Simulation summary

Q: What does DFT (PBEsol) give for a GaAuTi₄C₂(112̄0) slab (P6̄m2) (film thickness 6.1 Å)?
A: The density of states N(E) averaged over approximately EF ± 0.2 eV is 0.654 states/eV per atom.